{"compound": "indium monosulfide", "system": "two-dimensional crystal, bilayer, one layer rotated by 180°, S directly above S", "method": "PBE+D3(BJ)", "ionization energy [eV]": 6.2}
{"compound": "ordered Zn₀.₅Cd₀.₅Te", "space_group": "P3m1, trigonal", "system": "2/2 superlattice", "method": "GLLB-SC", "theoretical electronic band gap [eV]": 1.3}
{"compound": "AlGa₂InSb₄", "space_group": "P3m1, trigonal", "system": "1/1 superlattice", "method": "PBE", "volume per atom [Å³ per atom]": 32}
{"compound": "molybdenum ditelluride", "system": "two-dimensional crystal, 2L, parallel, top-layer Te over bottom-layer Mo", "method": "optB86b-vdW", "remark": "doubtful", "EA [eV]": 4.0}
{"compound": "Al₂AsGa₂P₃", "space_group": "Amm2, orthorhombic", "system": "1/1 superlattice", "method": "HSE06@PBE", "theoretical electronic band gap [eV]": 2.1}
{"compound": "S₂Se₂SnZr", "space_group": "C2, monoclinic", "system": "1/1 superlattice", "method": "mBJ", "remark": "doubtful", "directionally averaged hole effective mass (harmonic mean) [m₀]": 2.506}
{"compound": "Mo₂SSe₂Te", "space_group": "R3m, rhombohedral", "system": "2/2 superlattice", "method": "PET-MAD-S 1.6+D3(BJ) (machine-learned potential)", "formation energy per atom [eV/atom]": -0.7}
{"compound": "AlMoN₂", "space_group": "P3m1, trigonal", "method": "PBEsol", "remark": "doubtful", "formation energy per atom [eV/atom]": -0.7}
{"compound": "CoPZr₂", "space_group": "P2₁/m, monoclinic", "method": "r2SCAN", "DOS within ~0.4 eV of E_F [states/eV per atom]": 0.747}
{"compound": "ZrPdSi2", "space_group": "Pmn21", "method": "PBEsol", "volume per atom [Å³ per atom]": 15}
{"compound": "wurtzite zinc selenide", "method": "PBEsol", "cell length a [Å]": 3.980, "cell length c [Å]": 6.540, "density [g/cm3]": 5.345, "avg. NN distance r_NN [Å]": 2.441, "mean nearest-neighbour (NN) distance of zinc for a coordination number of 4 [Å]": 2.442, "experiment": "a = 3.98, c = 6.53 Å (wurtzite), density = 5.26 g/cm³ (wurtzite, 300 K)"}
{"compound": "ordered ZrS₀.₅Se₁.₅", "space_group": "P3m1, trigonal", "method": "SevenNet-l3i5+D3(BJ) (machine-learned potential)", "formation energy per atom [eV/atom]": -1.4}
{"compound": "Cu2AlInO4", "space_group": "P3m1", "system": "1 + 1 superlattice", "method": "LDA", "remark": "doubtful: the run may have ended in a false, metastable or unconverged electronic or spin state", "DOS within ~0.4 eV of E_F [states/eV per atom]": 0.437, "spin polarization near the Fermi level [%]": -34.67, "max. atomic spin moment m_s [μB]": 0.521}
{"compound": "S₂SeSn₄Te", "space_group": "Pm, monoclinic", "method": "LDA", "theoretical electronic band gap [eV]": 0.3}
{"compound": "CsLaO₆Zr₂", "space_group": "Amm2, orthorhombic", "method": "MACE-MPA-0+D3(BJ) (machine-learned potential)", "volume per atom [Å³ per atom]": 15}
{"compound": "CCrFeN", "space_group": "P6̄m2, hexagonal", "system": "3/3 superlattice", "method": "PBE", "theoretical electronic band gap [eV]": 0.0}
{"compound": "Sb2Se2Te", "system": "sheet, two layers, parallel, Se over Te", "method": "LDA", "remark": "doubtful", "EA [eV]": 4.5}
{"compound": "InKOSe", "space_group": "Pmm2, orthorhombic", "method": "SevenNet-0 (machine-learned potential)", "volume per atom [Å³ per atom]": 27}
{"compound": "BiSbSe3", "system": "sheet, two layers, turned 180°, Se over Sb", "method": "HSE06+D3(BJ)", "remark": "doubtful", "ionization energy [eV]": 5.6}
{"compound": "MgO₆Si₂Zn", "space_group": "Cm, monoclinic", "system": "1/1 superlattice", "method": "SevenNet-l3i5 (machine-learned potential)", "elastic Debye temperature θ_D [K]": 536.5}
{"compound": "hafnium ditelluride", "system": "two-dimensional crystal", "method": "PBEsol", "DOS within ~0.2 eV of E_F [states/eV per atom]": 0.294}
{"compound": "CoFeMnNi", "space_group": "Pmmn, orthorhombic", "system": "1/1 superlattice", "method": "r2SCAN", "magnetic moment [Bohr magnetons per atom]": 2.2, "experiment": "CoFeMnNi (fcc, Fm-3m): saturation moment per atom = 0.19 μB (as-cast, not at 0 K)"}
{"compound": "FeNiSeTe", "space_group": "P6̄m2, hexagonal", "system": "2/2 superlattice", "method": "PBE", "density [g/cm3]": 7.628, "avg. NN distance r_NN [Å]": 2.529, "cell length a [Å]": 3.928, "cell length c [Å]": 10.46, "mean nearest-neighbour (NN) distance of iron for a coordination number of 8 [Å]": 2.614, "mean nearest-neighbour (NN) distance of nickel for a coordination number of 8 [Å]": 2.623}
{"compound": "Pb₂Pt₃STe", "space_group": "R3m, rhombohedral", "method": "MACE-MPA-0 (machine-learned potential)", "formation energy per atom [eV/atom]": -0.3}
{"compound": "Hf3Zr3C2N2", "space_group": "R-3", "system": "2 + 2 superlattice", "method": "PET-OMat-S (machine-learned potential)", "formation energy per atom [eV/atom]": -1.1}
{"compound": "lead selenide", "system": "two-dimensional crystal", "method": "r2SCAN", "remark": "doubtful: it includes the strain energy of another functional's geometry", "formation energy per atom [eV/atom]": -0.4}
{"compound": "AlInGaSb3", "space_group": "Pmn21", "system": "2 + 2 superlattice", "method": "MACE-MPA-0 (machine-learned potential)", "bulk modulus B_0 [GPa]": 46}
{"compound": "WSSe", "system": "sheet, two layers, parallel, Se over a hollow", "method": "PET-OMat-S+D3(BJ) (machine-learned potential)", "binding energy per unit area between the two layers [J m-2]": 0.533}
{"compound": "CSSiSn", "system": "two-dimensional crystal", "method": "PBE+D3(BJ)", "remark": "doubtful", "ionization energy [eV]": 4.3}
{"compound": "Cu2Sb-type MnAlGe", "space_group": "P4/nmm", "method": "BLYP", "DOS within ~0.4 eV of E_F [states/eV per atom]": 0.571, "spin polarization near the Fermi level [%]": -37.70, "max. atomic spin moment m_s [μB]": 1.770, "experiment": "ordered moment = 1.7 μB (Cu2Sb type, for Mn, M(I) site)"}
{"compound": "NbMoSSeTe2", "space_group": "P3m1", "system": "2 + 2 superlattice", "method": "LDA", "remark": "doubtful: it includes the strain energy of another functional's geometry", "formation energy per atom [eV/atom]": -0.6}
{"compound": "GeS₄Sb₂", "system": "two-dimensional crystal", "method": "HSE06", "theoretical direct gap E_g,dir [eV]": 0.665}